Compound, Symmetry, System, Method, Remark, Density of states within about 0.4 eV of the Fermi energy [states/eV per atom]
ordered Zr0.5Ti0.5Si, P2_1/m, -, revPBE, -, 0.358
WNbTe4, P-6m2, "neutral W-on-Nb antisite defect, 24-atom supercell", PBEsol, doubtful, 0.361
HfTe2, P-3m1, "neutral Te interstitial, 27-atom supercell", LDA, -, 0.369
ordered HfSe1.2Te0.8, P3m1, "In-for-Hf substitution (site 5 of 5), 20% In doping", PBE+D3(BJ), -, 0.258